Within transition-state theory on r²SCAN+rVV10, the reaction W-O + H2S → W-SH + H-O of one molecule with one W-O bond in amorphous WO3 network (at a typical W–O–W linkage of 109°, breaking bond 1.93 Å, target W bonded to 6 O, leaving O to 2 W) (remark: not checked against measurements; a learned potential made the glass; its cells are open ones, with large voids; the search is unsure in glasses with a metal; the attacked bond doesn't fully break; a higher saddle may lie on the way; no tunnelling or back reaction) is found to have a lg k at 400 °C (rate constant k in s⁻¹, reactant molecule already beside the bond) of 2.6, a log10 per-bond rate (s⁻¹, equilibrated with 1 bar of gas, 400 °C) of -0.1, a lg k at 900 °C (rate constant k in s⁻¹, reactant molecule already beside the bond) of 6.1 and a log10 per-bond rate (s⁻¹, equilibrated with 1 bar of gas, 900 °C) of 2.3. outward diffusion of F at the Si/Ti-terminated C54-TiSi2(131) surface (axes a < b < c, the most weakly bound atom of an adsorbed layer of 9.5 F atoms/nm² (7 per cell), with the others left on the surface, from its most stable site up to 2.15 Å deep to that on the surface) was studied in BEEF-vdW + harmonic transition-state theory on rescaled rev-vdW-DF2 geometries and vibrations (remark: not checked against measurements; metastable, as a structure with a displaced host atom lies over 1 eV lower; rough, as the saddle is mainly a motion of other atoms; the saddle leads to a state with another adatom moved), where its lg(k/s⁻¹) at 200 °C equals 12.5, its lg(k/s⁻¹) at 300 °C equals 12.6 and its lg(k/s⁻¹) at 400 °C equals 12.6. Within BEEF-vdW + harmonic transition-state theory on rescaled rev-vdW-DF2 geometries and vibrations, oxygen in-diffusion at Ru(10-11) (4.5 O/nm² adlayer (3/cell), weakest-bound atom, subsurface ≤ 2.15 Å deep → 2.15–4.3 Å deep, most stable site of each range, rest on the surface) (remark: not checked against measurements) is found to have a lg(k/s⁻¹) at 200 °C of -13.7, a lg(k/s⁻¹) at 300 °C of -9.0 and a lg(k/s⁻¹) at 400 °C of -5.8.